Formula; Symmetry; Case; Method; Remark; Substitutional energy [eV]
ClHg2O; P-1, #2; indium substituting for mercury (2-fold site), substitution level 1/16; r²SCAN; doubtful; -0.92
B2 MnPd; Pm-3m; Nb substituting for Pd, 1 in 16; PBEsol; -; 1.42
Co3Ni; P63/mmc, #194; platinum substituting for nickel, substitution level 1/6; MACE-MPA-0 (machine-learned potential); -; -0.15
BaCa2MgSi2O8; P-3; Ga substituting for Si, 1 in 6; r²SCAN; -; 6.36
rock salt indium monotelluride; -; silver substituting for indium, substitution level 1/16; PBEsol; -; 0.24
CaCu2P2; I4/mmm, #139; chlorine substituting for phosphorus, substitution level 1/18; BEEF-vdW; doubtful: it includes the strain energy of another functional's geometry; -0.31
K2H2AlOF5; Cmcm; In substituting for Al, 1 in 4; r²SCAN+rVV10; doubtful: it relaxed to a cell whose proportions differ from the given one's by over 8%; 4.84
BrCl2Rb; P63/mmc, #194; selenium substituting for bromine, substitution level 1/8; LDA; doubtful: it includes the strain energy of another functional's geometry; 1.64
BeCdSe2; Pna21; Bi substituting for Se (site 1 of 2), 1 in 16; r²SCAN; -; 3.36
Al6As3InP4; R3m, #160; sulfur substituting for phosphorus (site 3 of 4), substitution level 1/12; r²SCAN; -; 0.60
Co3Sn7; Im-3m, #229; cadmium substituting for tin (7-fold site), substitution level 1/28; r²SCAN; doubtful; -0.07
Ba3O9PbZr2; P-3m1, #164; bismuth substituting for zirconium, substitution level 1/6; PBEsol; -; 8.11
ordered Zr0.5Ti0.5Se2; P2/m, #10; indium substituting for titanium, substitution level 1/4; HSE06+D3(BJ); doubtful: it includes the strain energy of another functional's geometry; 3.15
BIr6Ti2; Fm-3m, #225; niobium substituting for titanium, substitution level 1/8; HSE06; -; 0.93
SrSnO3 (strontium stannate); Imma, #74; rubidium substituting for strontium, substitution level 1/6; SG4; -; 4.90
Ba5Bi3; P63/mcm; Cs substituting for Ba (14-fold site), 1 in 20; r²SCAN+D3(BJ)-ATM; -; 0.71